Simulation summary

[r²SCAN] Ca3HfSi2O9 (012) in P21/c, monoclinic: E_surf = 1.27 J m-2
[r²SCAN+rVV10] CsGd2AgS4 in Cmcm, orthorhombic: phonon MFP at 50% of cumulative κL at 300 K from the Boltzmann transport equation with r2SCAN = 35.7 nm, relative weight of four-phonon processes in the scattering of heat-conducting phonons at 300 K (r2SCAN Boltzmann transport) = 9.0 %